Simulation summary

We ran PET-OMAD-S (machine-learned potential) on ZnN2H4S (space group P21) and found that its bulk modulus is 29 GPa.
We ran PET-MAD-S 1.6 (machine-learned potential) on CsGeClI2 (space group P4/mmm) and found that its bulk modulus is 21 GPa.
We ran PBE on InGaAlSb3 (space group P3m1) and found that its bulk modulus is 43 GPa.
When L12 La3In (space group Pm-3m) is calculated with PET-OMat-S (machine-learned potential), the bulk modulus is 37 GPa.
We ran SevenNet-l3i5 (machine-learned potential) on HfTi2SiO8 (space group Pmmm) and found that its bulk modulus is 227 GPa.
When ordered Si0.5Sn0.5 (space group P63mc) is calculated with SevenNet-l3i5 (machine-learned potential), the bulk modulus is 50 GPa.
When PdAuIn4Sb4 (space group C222) is calculated with MACE-MPA-0 (machine-learned potential), the bulk modulus is 49 GPa.
We ran revPBE on rock-salt tantalum carbide (space group Fm-3m) and found that its bulk modulus is 324 GPa. When it is measured, the bulk modulus is 330 GPa.